First-principles data

## hexagonal TbPt2Sn (P6_3/mmc)
isotropic Eliashberg theory in r²SCAN results
superconducting temperature by isotropic Eliashberg theory: 0.0 K

## orthorhombic ZrRhCu (Cmcm)
isotropic Eliashberg theory in r²SCAN results
superconducting temperature by isotropic Eliashberg theory: 0.4 K